{"formula": "tetragonal WSi2", "sg": "I4/mmm", "case": "-3% uniaxial strain along [100], other dimensions held", "xc": "WC", "theoretical energy gap [eV]": 0.00, "experiment": "WSi2 (hexagonal, P6222): band gap = 0.4 eV (film, thermal gap from intrinsic region above 800 K, metastable phase, sheet resistivity vs temperature)"}
{"formula": "W3MoSe4Te4", "sg": "#25", "xc": "optB88-vdW", "theoretical energy gap [eV]": 0.68}
{"formula": "Hf6ZrN7", "sg": "C2/m", "xc": "LAK", "theoretical energy gap [eV]": 0.00}
{"formula": "Mn2IrCu", "sg": "#12", "case": "fixed Mn2IrPd cell", "xc": "PBE", "theoretical energy gap [eV]": 0.00}